Simulation summary

Calculations on HgPO2F2 [P-1] with r2SCAN+rVV10 yield a static dielectric constant of 5.5.

With r2SCAN meta-GGA, we obtain for LiScS$_{2}$ [R$\bar{3}$m, rhombohedral] a static dielectric constant of 19.3.

Calculations on Li$_{2}$Mg$_{5}$Ge$_{2}$Te$_{8}$ [P$\bar{3}$m1, trigonal] with r2SCAN+rVV10 yield a static dielectric constant of 42.4.

With r2SCAN+rVV10, we obtain for Cs4BaI6 [C2/m] a static dielectric constant of 4.7.